Simulation summary

Within DFT (r2SCAN), a Ga atom occupying a Si lattice site next to a C monovacancy (Ga_Si–V_C) in 4H-CSi (on a hexagonal Si lattice site and a quasi-cubic C lattice site, total spin moment 0 μB in the +1 charge state and 1 μB in the 0 charge state) is found to have a mass-weighted displacement ΔQ between charge states +1 and 0 of 1.40 amu^½ Å and a largest atom displacement on changing charge state, +1/0 of 0.13 Å.
A N atom occupying an O lattice site next to H in an interstitial position (N_O–H_i) in monoclinic HfO2 (on O bonded to 3 Hf at 2.08 Å on average, magnetization 1 μB per cell at charge +3 and 0 μB per cell at charge +2, not the lowest-energy form at charge +2) was studied in DD-r2SCAN (remark: one charge is never the lowest (negative U); it has rearranged away from the named sites; the pair isn't bound at some charges), where its mass-weighted displacement ΔQ between charge states +3 and +2 equals 4.70 amu^½ Å and its largest atom displacement on changing charge state, +3/+2 equals 0.43 Å.
A vanadium atom occupying a Ga lattice site in cubic AsGa (M_tot = 2 μ_B at q = 0, M_tot = 3 μ_B at q = -1) was studied in DD-r2SCAN, where its mass-weighted displacement ΔQ between charge states 0 and -1 equals 2.64 amu^½ Å and its largest atom displacement on changing charge state, 0/-1 equals 0.18 Å.
Within hybrid DFT (HSE06), S on O's site next to a vacancy of O in α-quartz SiO2 (P3221) (net spin 0 μB at charge 0 and 1 μB at charge -1) (remark: the same atoms are lower as another defect) is found to have a mass-weighted displacement ΔQ between charge states 0 and -1 of 4.33 amu^½ Å and a largest atom displacement on changing charge state, 0/-1 of 0.42 Å.
Nb on Si's site in diamond cubic Si (Fd-3m) (net spin 1 μB at charge 0 and 2 μB at charge -1) was studied in HISS, where its mass-weighted displacement ΔQ between charge states 0 and -1 equals 0.61 amu^½ Å and its largest atom displacement on changing charge state, 0/-1 equals 0.03 Å.
A Si self-interstitial (Si_i) in β-N4Si3 (M_tot = 0 μ_B at q = -2, M_tot = 1 μ_B at q = -3) was studied in DD-r2SCAN, where its mass-weighted displacement ΔQ between charge states -2 and -3 equals 5.79 amu^½ Å and its largest atom displacement on changing charge state, -2/-3 equals 0.55 Å.
A Na atom occupying a Ga lattice site (Na_Ga) in wurtzite GaN (#186) (M_tot = 2 μ_B at q = 0, M_tot = 1 μ_B at q = -1) was studied in HISS, where its mass-weighted displacement ΔQ between charge states 0 and -1 equals 1.83 amu^½ Å and its largest atom displacement on changing charge state, 0/-1 equals 0.12 Å.
Within HISS, a N monovacancy (V_N) in 2H-AlN (M_tot = 0 μ_B at q = -1, M_tot = 1 μ_B at q = -2) (remark: the spin is unsure) is found to have a mass-weighted displacement ΔQ between charge states -1 and -2 of 3.06 amu^½ Å and a largest atom displacement on changing charge state, -1/-2 of 0.30 Å.
Interstitial O in bixbyite In2O3 (Ia-3) (net spin 1 μB at charge -1 and 0 μB at charge -2) was studied in DFT (r2SCAN) (remark: one charge is never the lowest (negative U)), where its mass-weighted displacement ΔQ between charge states -1 and -2 equals 3.11 amu^½ Å and its largest atom displacement on changing charge state, -1/-2 equals 0.20 Å.
Within HISS, a Sb atom occupying a Ga lattice site (Sb_Ga) in GaInO4Zn (#10) (cation-ordered cell, M = 1 μB at charge +1, M = 0 μB at charge 0) (remark: one charge is never the lowest (negative U)) is found to have a mass-weighted displacement ΔQ between charge states +1 and 0 of 4.09 amu^½ Å and a largest atom displacement on changing charge state, +1/0 of 0.52 Å.
Within hybrid DFT (HSE06), the H interstitial near the Al2O3/4H-SiC(0001) interface (3.7 Å into the amorphous Al2O3 from interface 1, the Si face, (0001), of 4H-SiC against Al2O3, bonded to 1 O at charge +1, bonded to 2 Al at charge -1) (remark: one site in one model; its depth differs with its charge; this method missed its lab check; includes rebonding) is found to have a mass-weighted displacement ΔQ between charge states +1 and -1 of 6.8 amu^½ Å.
interstitial H near the interface of amorphous Al2O3 on amorphous InGaZnO4 (1.7 Å into the amorphous InGaZnO4 from interface 1, bonded to 1 O at charge +1, bonded to 2 In at charge -1) was studied in hybrid DFT (HSE06) (remark: one site in one model; one charge is only metastable; the glass itself may hold the carrier; its depth differs with its charge; this method missed its lab check; includes rebonding), where its mass-weighted displacement ΔQ between charge states +1 and -1 equals 8.7 amu^½ Å.
Within hybrid DFT (HSE06), a Se atom occupying an O lattice site (Se_O) in α-Al2O3 (M_tot = 1 μ_B at q = +5, M_tot = 0 μ_B at q = +4) (remark: it has rearranged away from the named sites; an unsure charge correction) is found to have a mass-weighted displacement ΔQ between charge states +5 and +4 of 2.49 amu^½ Å and a largest atom displacement on changing charge state, +5/+4 of 0.23 Å.